* SiO₂ (P3₁21, No. 152): diffusion Monte Carlo on cohesion (with LDA's fixed nodes, against r2SCAN) ΔE_coh (DMC − DFT) 0.00 eV/atom
* AlSb (F4̄3m, No. 216): diffusion Monte Carlo on cohesion (with LDA's fixed nodes, against r2SCAN) ΔE_coh (DMC − DFT) -0.04 eV/atom
* m-ZrO₂: diffusion Monte Carlo on cohesion (with LDA's fixed nodes, against r2SCAN+rVV10) ΔE_coh (DMC − DFT) 0.04 eV/atom
* SbTeI (P3m1, No. 156): diffusion Monte Carlo on cohesion (with LDA's fixed nodes, against r2SCAN+rVV10) ΔE_coh (DMC − DFT) -0.19 eV/atom